Calculated properties

HSE run on interstitial H near the HfO2/Ga-terminated GaAs(001) interface, 0.1 Å into the amorphous HfO2 from interface 2, the lower cation-terminated (001) face of GaAs against HfO2, bonded to 1 O at charge +1, bonded to 1 Ga + 1 Hf at charge -1 (remark: one site in one model; a metastable level; the H stays a proton, with its electrons on the stack's own atoms; this method missed its lab check) finished: defect transition level (0/-1) above E_V of GaAs = 0.58 eV, E_CBM(GaAs) − ε(0/-1) = 0.67 eV, (0/-1) charge transition level above the VBM of amorphous HfO2 = 2.78 eV, CTL (0/-1) depth below the a-HfO2 CBM = 2.78 eV